Simulation summary

Formula, Symmetry, System, Theory, Remark, Result
orthorhombic TiCuZnAl, Pmmm, -, r2SCAN, -, calculated bandgap 0.0 eV
K2PtCl6-type K₂SiH₆, -, -, PET-OMAD-S (machine-learned potential), -, bulk elastic modulus 19 GPa
ilmenite-type MgTiO₃, -, -, PBEsol+DMFT, -, largest persistent d-electron local moment in the paramagnet 0.020 μ_B; largest instantaneous d-electron local moment 1.169 μ_B
rhombohedral HfInSe₂, R3̄m, -, OFR2, -, density of states within about 0.2 eV of the Fermi energy 0.451 states/eV per atom; ⟨vF⟩ 5.490 10⁵ m/s
rhombohedral Mg₃Cu₃Ge, R3̄m, -, PET-MAD-S 1.6 (machine-learned potential), -, bulk elastic modulus 72 GPa
cubic K₂TeI₆, Fm3̄m, -, HSE06, -, calculated smallest direct gap 2.242 eV; hole conductivity effective mass (directional harmonic mean) 1.347 m0
cubic IrNiCuAl, F4̄3m, -, HISS, -, density of states within about 0.2 eV of the Fermi energy 0.288 states/eV per atom; ⟨vF⟩ 7.083 10⁵ m/s; VRH shear modulus G 79.77 GPa; E_Hill 213.3 GPa; C11 270.4 GPa; C12 192.6 GPa
monoclinic BaSrBi₂O₂Se₃, Cm, -, OFR2, -, calculated smallest direct gap 1.463 eV
cubic GaNbO₄, F4̄3m, -, r2SCAN, doubtful, hole conductivity effective mass (directional harmonic mean) 3.838 m0
orthorhombic CSi₇, Amm2, -, r2SCAN, -, crystal density 2.482 g cm⁻³; mean nearest-neighbor separation 2.144 angstrom; cell length a 3.647 angstrom; length of lattice vector b 7.361 angstrom; unit-cell edge length c 10.40 angstrom; average nearest-neighbor distance at the 4-coordinate C site 2.064 angstrom
V5Ru, Cmmm, +1.5% biaxial strain in the (100) plane, r2SCAN, -, density of states within about 0.2 eV of the Fermi energy 0.993 states/eV per atom; elastic strain energy 4.438 meV atom⁻¹; average in-plane stress (tensile positive) 3.333 GPa
cubic SrHfF₆, Fm3̄m, -, mBEEF, doubtful, hole conductivity effective mass (directional harmonic mean) 6.476 m0
PdGe, P213, on the lattice of NiGe, SevenNet-0 (machine-learned potential), -, lowest ω_opt(Γ) (< 0 if imaginary) 81.79 cm⁻¹
trigonal AgNiIn₃, P3m1, -, PBEsol, -, "C33 188.2 GPa; C44 38.06 GPa; isotropically averaged Drude plasma energy 5.313 eV; in-plane Drude plasma frequency 5.662 eV; bare c-axis plasma frequency ωp,c 4.535 eV; directionally averaged resistivity–mean free path product 16.38 10⁻¹⁶ Ω m²"
tetragonal Cu₃ZnAl₂, P4/mmm, -, LDA, -, density of states within about 0.2 eV of the Fermi energy 0.206 states/eV per atom
orthorhombic ZrSi₄C₂Ge₃, Imm2, -, PBEsol, -, volume 17 Å3/atom
NbAuLi, Cmme, at 6 GPa, r2SCAN, -, volume 15 Å3/atom
LaTa2Ru3, P4/mmm, -, PBEsol, -, volume 17 Å3/atom
hexagonal ZrTiGe, P6̄2m, -, PET-OMat-S (machine-learned potential), -, "C44 86.74 GPa; Poisson's ratio (Hill) 0.276; speed of sound (longitudinal, polycrystalline) 5.783 km/s; polycrystalline transverse sound velocity 3.217 km/s; elastic-constant Debye temperature TD 405.4 K"
monoclinic Bi₄SeS₃Te₂, Pm, -, rVV10, -, formation energy per atom -0.3 eV per atom
tetragonal RbIn₂ClBr₂, I4/mmm, -, r2SCAN+SOC, -, volume 36 Å3/atom
monoclinic ScZrIr₂, C2/m, -, HSE06, -, volume 17 Å3/atom
tetragonal WNbSi₂, P4mm, -, MS-B86bl, -, density of states within about 0.2 eV of the Fermi energy 0.399 states/eV per atom; ⟨vF⟩ 4.211 10⁵ m/s
tetragonal Cs₂K₂AuCl₃, P4/mmm, -, LDA, -, bulk elastic modulus 19 GPa